First-principles data

The Ta_Al defect in w-AlN (charge 0, spin 1, about C3v symmetry, nucleus: N with 3 Al at 1.87 to 1.88 Å and 1 Ta at 2.21 Å, 2.21 Å from the atom with the most spin) was studied in r2SCAN on HSE06 geometries (remark: in a test radical the isotropic part was over 25% off the all-electron value), where its ¹⁴N isotropic hyperfine coupling constant equals -0.64 MHz and its axial part b of the ¹⁴N hyperfine interaction (A∥ = a_iso + 2b) equals -0.74 MHz.